Computed values

According to transition-state theory on r2SCAN+rVV10, the reaction O-H* + Ru(EtCp)(NC4H4) → O-Ru(EtCp)* + pyrrole (Ru(EtCp)(NC4H4) = (ethylcyclopentadienyl)(pyrrolyl)ruthenium) at a full inhibitor layer of bis(dimethylamino)dimethylsilane (bound by SiMe2(NMe2)2 + H* → SiC4H12N* + C2H7N; 2.1 per nm²), less one molecule per cell, on a-SiO₂ with a surface OH coverage of 4.1 per nm² (1.45 nm² supercell, gas pressure 10 Pa) (remark: not checked against measurements; no saddle was found; one patch of a glass that a learned potential made; the products lie above the transition state; the reference layer relaxed to a lower form; the slab has a lower form; with estimated vibrations) has a lg of the reactive collision probability at the surface at 250 °C of -11.5.